According to r2SCAN+rVV10, a rhombohedral Al4C3 (0001)/hexagonal CaIn2P2 (0001) stack has an interface separation energy of 0.830 J m⁻², a minimum atom–atom distance between film and substrate of 2.50 Å and a dipole-induced potential shift at the interface of -0.817 eV.